formula; symmetry; case; method; remark; result
Al2MgSiN4; I-42m; -; r2SCAN meta-GGA; -; magnetic moment 0.00 μB/atom
Sr2Ru2O7; Cmc21; -; r2SCAN meta-GGA; -; "mass per unit volume 5.74 g cm⁻³; energy relative to competing phases 28 meV/atom; atomisation energy per atom 5.22 eV atom⁻¹"
BGO (Bi4Ge3O12); -; -; HSE06 hybrid DFT; -; ΔH_f -1.47 eV atom⁻¹
MoZrC2; R3m; temperature: 300; r2SCAN meta-GGA; "without scattering by electrons; metallic, and in good metals electrons carry most of the heat; the lattice part leaves out scattering by electrons, so may be too high"; "LTC in the direction of easiest heat flow at 300 K from the phonon Boltzmann equation at the r2SCAN level 68.87 W m-1 K-1; average lattice thermal conductivity κ_L at 300 K without isotope scattering (Boltzmann transport equation, r2SCAN) 97.06 W m-1 K-1; lattice thermal conductivity along the a axis at 300 K from the Boltzmann transport equation with r2SCAN 68.87 W m-1 K-1; b-axis lattice thermal conductivity at 300 K from the Boltzmann transport equation with r2SCAN 68.87 W m-1 K-1; κ_L along c at 300 K (r2SCAN-BTE) 54.32 W m-1 K-1"
LuBa2SbO6; Fm-3m; temperature: 300; Boltzmann equation in PET-MAD, on a structure that the potential relaxed and DFT didn't; -; "relative coherence contribution to the lattice thermal conductivity at 300 K (BTE, machine-learned potential) 5.47 %; relative weight of the four-phonon channel in the scattering of phonons that carry heat, from MLIP-based Boltzmann transport at 300 K 19.8 %; phonon MFP at 50% of cumulative κ_L at 300 K from the Boltzmann transport equation with an MLIP 11.4 nm; lattice thermal conductivity along the a axis at 300 K from the Boltzmann transport equation with a machine learning interatomic potential 5.76 W m-1 K-1; lattice thermal conductivity κ_b at 300 K from BTE calculations with an ML potential 5.76 W m-1 K-1; κ_L along c at 300 K (MLIP-BTE) 5.76 W m-1 K-1"
MgPb3Se2S2; I4/mmm; -; r2SCAN+rVV10; -; "mass per unit volume 7.00 g cm⁻³; atomisation energy per atom 3.65 eV atom⁻¹"
Cs2Te2S; Pnma; (011) face; r2SCAN+rVV10; -; specific surface energy 0.23 J m-2
IrAsS; Pca21; temperature: 300, mass of: Ir, mass: 58.9; Boltzmann equation in r2SCAN+rVV10, with Ir's mass set to 58.9; -; "wave-like tunneling fraction of the lattice thermal conductivity at 300 K from the Boltzmann transport equation in r2SCAN with the mass of one element altered 0.22 %; four-phonon contribution to the total scattering rate of heat-carrying phonons at 300 K with one element's mass modified (BTE, r2SCAN) 2.2 %; mean free path Λ_50 at which the normalized cumulative κ_lat reaches 0.5 (r²SCAN BTE, one element's mass modified, T = 300 K) 155.5 nm; r2SCAN phonon thermal conductivity in the a direction at 300 K from Boltzmann transport theory with one element's mass artificially altered 42.24 W m-1 K-1; r2SCAN lattice thermal conductivity κ_lat in the b direction at 300 K from the Boltzmann transport equation with one element's mass altered 40.18 W m-1 K-1; lattice thermal conductivity along the c axis at 300 K (BTE, r2SCAN, one element's mass modified) 47.03 W m-1 K-1"